compound, space group, method, remark, "κL,max/κL,min at room temperature from the r²SCAN+U phonon BTE", smallest principal value of the lattice thermal conductivity tensor at room temperature from the Boltzmann transport equation with r²SCAN+U [W/(m K)], Tr(κph)/3 at room temperature from the phonon Boltzmann equation at the r2SCAN+U level [W/(m K)], average lattice thermal conductivity at room temperature for a grain size of 20 nm (r2SCAN+U) [W/(m K)]
cubic Ni₄TiGeO₈, F4̄3m, Boltzmann equation in r²SCAN+U, without scattering by spins, 1.00, 26.46, 26.46, 6.18